First-principles data

We ran AM05 on neutral antisite calcium on the palladium sublattice (Ca(Pd)) in CaPd2O4 (I41/a, No. 88) (28-atom supercell) and found that its D(E) averaged from about 0.4 eV below to about 0.4 eV above E_F is 0.830 states/eV per atom. We ran HSE06 hybrid DFT on V5Ru6Si (010) (Cmmm, No. 65) (12.7 Å slab) and found that its calculated E_gap is 0.00 eV.